| formula | symmetry | functional | result |
|---|---|---|---|
| CuPt2Pd8 | C2/m | r2SCAN | dNN(Pd–Cu) 2.70 Å; shortest Pd–Pd distance 2.70 Å; shortest Pt–Pt distance 2.75 Å |
| ordered Ta0.5Nb1.5Ga | Cmmm | r2SCAN | interband part of Im ε(ω) at a photon energy of 3 eV 19; interband part of Im ε(ω) at a photon energy of 5 eV 11 |